First-principles data

| crystal | space group | method | computed minimum direct band gap [eV] | directionally averaged hole effective mass (harmonic mean) [m₀] |
|---|---|---|---|---|
| ordered Cd0.5Zn0.5Se0.25S0.75 | C2, #5 | HSE | 2.367 | 0.359 |